{"compound": "triclinic Y6As2PTe3", "space_group": "P-1, No. 2", "system": "Cl atom occupying a Te lattice site (Cl_Te) (site 2 of 2), substitution level 1/9", "method": "LDA", "remark": "doubtful: it includes the strain energy of another functional's geometry", "substitution energy E_sub [eV]": -0.29}
{"compound": "rhombohedral Ru17PbB18", "space_group": "R3m, No. 160", "method": "HSE06", "density of states within about 0.4 eV of the Fermi energy [states/eV per atom]": 0.234}